Computed values

SrCu4Sb2 [P42/mnm] by r2SCAN meta-GGA → DOS at the Fermi level (SOC included) 0.27 per eV per atom
Ti₂MnPt₉ [P4/mmm, No. 123] by r2SCAN meta-GGA → DOS at the Fermi level (SOC included) 0.61 per eV per atom, atomization energy per atom with SOC 5.69 eV/atom